First-principles data

Formula & System & Functional & Net spin on the atom (in its Voronoi cell) [electrons] \\
\hline
Si-I & Fe–Al complex (Fe$_\text{i}$–Al$_\text{Si}$), charge 0, spin 3/2, about Cs symmetry, nucleus: Si with 3 Si at 2.34 to 2.35 Å, 1 Al at 2.47 Å and 1 Fe at 2.76 Å, 2.76 Å from the atom with the most spin, mean of 2 alike & PBEsol on HSE06 geometries & 0.018 \\